At the PBE0-D3(BJ)//ωB97X-D3(BJ) level, the gas-phase dissociative electron attachment e⁻ + Htriaz → (CH3)2CHNN⁻ (as loosely held pieces) + NHiPr (parent molecule: 1,3-diisopropyltriazene) (remark: not checked against measurements) shows a thermodynamic threshold energy at 0 K of 1.54 eV. At the B2GP-PLYP-D3(BJ)//ωB97X-D3(BJ) level, the gas-phase dissociative ionization e⁻ + NiF(dmamp) → NiF + dmamp⁺ (rearranged) + 2 e⁻ (dmamp: 1-dimethylamino-2-methyl-2-propoxo) (remark: not checked against measurements) shows a thermodynamic threshold energy at 0 K of 8.93 eV. According to r2SCAN-D4//ωB97X-D3(BJ), the gas-phase DEA reaction NbF2Cl + e⁻ → NbFCl + F⁻ (remark: not checked against measurements) has a thermodynamic threshold energy at 0 K of 2.63 eV. According to r2SCAN-D4//ωB97X-D3(BJ), the gas-phase ion-pair formation e⁻ + GeH2Me2 → GeH2Me⁺ + CH3⁻ + e⁻ (remark: not checked against measurements) has a thermodynamic threshold energy at 0 K of 10.67 eV. At the B2GP-PLYP-D3(BJ)//ωB97X-D3(BJ) level, the gas-phase ion-pair formation e⁻ + InMe(SH) → In(SH)⁺ + CH3⁻ + e⁻ (remark: not checked against measurements) shows a thermodynamic threshold energy at 0 K of 9.28 eV. At the r2SCAN-D4//ωB97X-D3(BJ) level, electron attachment to an isolated Mo(CO)5(PF3) molecule with dissociation into neutral Mo(CO)5 and the PF3⁻ anion (remark: not checked against measurements) shows a thermodynamic threshold energy at 0 K of 1.76 eV. At the CCSD(T)//ωB97X-D3(BJ) level, the gas-phase dissociative electron attachment e⁻ + GeH2(PMe3) → GeH2⁻ + PMe3 (remark: not checked against measurements) shows a thermodynamic threshold energy at 0 K of 0.37 eV. According to CCSD(T)//ωB97X-D3(BJ), the gas-phase reaction e + HONO → NO2 + H⁺ + 2e (parent molecule: nitrous acid) has a thermodynamic threshold energy at 0 K of 16.94 eV.